Simulation summary

[r2SCAN] triclinic AgBi3S6 (P-1, no. 2): lattice parameter a = 4.222 Å, length of lattice vector b = 6.945 Å, c-axis lattice parameter = 8.789 Å, D_calc = 6.207 g/cm3, average nearest-neighbor distance = 2.583 Å
[r2SCAN] monoclinic RhCuTe4 (P2/m, no. 10), -0.8% uniaxial strain along [100]: lattice parameter a = 5.368 Å, length of lattice vector b = 3.979 Å, c-axis lattice parameter = 7.203 Å, D_calc = 7.306 g/cm3, average nearest-neighbor distance = 2.623 Å, minimum distance from Cu to its nearest neighbors = 2.582 Å